[GGA-PBEsol] Ag6 Cs1 Rb1 Te4 in C2/m, +1.6% uniaxial strain along [001], other dimensions held: E(ε) − E(0) = 0.812 meV/atom, uniaxial stress (+ tensile, − compressive) = 0.441 GPa
[SevenNet-l3i5 (machine-learned potential)] C1 Ge5 Si4 in Imm2, +0.5% biaxial strain in the (001) plane: E(ε) − E(0) = 0.317 meV/atom, average in-plane stress (σxx + σyy)/2 (tensile > 0) = 0.521 GPa
[PET-OMat-S (machine-learned potential)] WFeRu6 in P4/mmm, +1.12% shear strain between [001] and [110] (remark: not the ground state): E(ε) − E(0) = 1.026 meV/atom, shear stress τ = 2.134 GPa
[SevenNet-0 (machine-learned potential)] Cr4ZrSe8 in P-3m1, +1.5% biaxial strain in the (0001) plane: E(ε) − E(0) = 3.103 meV/atom, average in-plane stress (σxx + σyy)/2 (tensile > 0) = 1.531 GPa
[MACE-MPA-0 (machine-learned potential)] Co2 Ni1 Zr2 in Immm, -0.8% biaxial strain in the (001) plane: E(ε) − E(0) = 1.596 meV/atom, average in-plane stress (σxx + σyy)/2 (tensile > 0) = -2.123 GPa
[r²SCAN] Zr5NiZn4 in P4/mmm, +0.8% biaxial strain in the (001) plane: E(ε) − E(0) = 0.651 meV/atom, average in-plane stress (σxx + σyy)/2 (tensile > 0) = 0.868 GPa
[PET-MAD-S 1.6+D3(BJ) (machine-learned potential)] epsilon-TeI4, +0.75% uniaxial strain along [001]: E(ε) − E(0) = 0.118 meV/atom, uniaxial stress (+ tensile, − compressive) = 0.125 GPa
[SevenNet-l3i5 (machine-learned potential)] vacancy-ordered double perovskite Rb2SeBr6 in Fm-3m, +2.4% uniaxial strain along [111]: E(ε) − E(0) = 0.797 meV/atom, uniaxial stress (+ tensile, − compressive) = 0.289 GPa
[Tersoff (force field)] wurtzite ZnO, +1.5% shear strain between [11-20] and [1-100]: E(ε) − E(0) = 0.392 meV/atom, shear stress τ = 0.701 GPa
[MEAM (force field)] Co4 Cu3 in I4/mmm, -3% uniaxial strain along [100]: E(ε) − E(0) = 7.148 meV/atom, uniaxial stress (+ tensile, − compressive) = -6.918 GPa
[rev-vdW-DF2] Cd2 Hg2 S1 Te3 in P3m1, +1% biaxial strain in the (0001) plane: E(ε) − E(0) = 1.364 meV/atom, average in-plane stress (σxx + σyy)/2 (tensile > 0) = 0.648 GPa
[r²SCAN] B1 ScN, +0.5% biaxial strain in the (001) plane: E(ε) − E(0) = 0.705 meV/atom, average in-plane stress (σxx + σyy)/2 (tensile > 0) = 2.275 GPa
[rigid-ion Morse (force field)] kyanite (Al2SiO5), -3.6% biaxial strain in the (100) plane: E(ε) − E(0) = 32.03 meV/atom, average in-plane stress (σxx + σyy)/2 (tensile > 0) = -16.25 GPa
[EAM (force field)] A15 Ta3Au in Pm-3n, -2% biaxial strain in the (111) plane: E(ε) − E(0) = 7.838 meV/atom, average in-plane stress (σxx + σyy)/2 (tensile > 0) = -3.288 GPa
[PET-OMat-S (machine-learned potential)] Cd5Mg2Te7 in R3m, -2.4% uniaxial strain along [0001]: E(ε) − E(0) = 2.890 meV/atom, uniaxial stress (+ tensile, − compressive) = -1.088 GPa
[GGA-PBEsol] Cs2InSb in P21/m, -1% uniaxial strain along [010]: E(ε) − E(0) = 0.391 meV/atom, uniaxial stress (+ tensile, − compressive) = -0.268 GPa
[SevenNet-l3i5 (machine-learned potential)] Ce2 O2 S1 in P-3m1, +3% biaxial strain in the (0001) plane: E(ε) − E(0) = 15.23 meV/atom, average in-plane stress (σxx + σyy)/2 (tensile > 0) = 4.193 GPa
[GGA-PBEsol] Pd6 Sc1 Ti1 in P4/mmm, -2% biaxial strain in the (001) plane: E(ε) − E(0) = 8.883 meV/atom, average in-plane stress (σxx + σyy)/2 (tensile > 0) = -5.181 GPa
[GGA-PBEsol] LaHgSbS in R-3m, -3.6% biaxial strain in the (0001) plane: E(ε) − E(0) = 29.20 meV/atom, average in-plane stress (σxx + σyy)/2 (tensile > 0) = -4.699 GPa
[SevenNet-l3i5 (machine-learned potential)] Al1 O1 Zr3 in Cmcm, +1.5% biaxial strain in the (001) plane: E(ε) − E(0) = 5.722 meV/atom, average in-plane stress (σxx + σyy)/2 (tensile > 0) = 3.460 GPa
[r²SCAN] chalcopyrite CuAlTe2, +0.8% uniaxial strain along [100]: E(ε) − E(0) = 0.253 meV/atom, uniaxial stress (+ tensile, − compressive) = 0.551 GPa
[r²SCAN] Cd5 S1 Se1 Te3 in R3m, +4.5% biaxial strain in the (0001) plane: E(ε) − E(0) = 27.98 meV/atom, average in-plane stress (σxx + σyy)/2 (tensile > 0) = 3.120 GPa
[MACE-MPA-0 (machine-learned potential)] Mg2 S5 Zn3 in Imm2, +0.5% uniaxial strain along [010]: E(ε) − E(0) = 0.115 meV/atom, uniaxial stress (+ tensile, − compressive) = 0.339 GPa
[PET-MAD-S 1.6 (machine-learned potential)] Hg5ZnSe5Te in P3, +3% biaxial strain in the (0001) plane: E(ε) − E(0) = 13.09 meV/atom, average in-plane stress (σxx + σyy)/2 (tensile > 0) = 2.315 GPa